- cadmium mercury sulfide CdHg$_2$S$_3$ in P1: rVV10 avg. distance from Cd to its 2 NNs 2.543 Å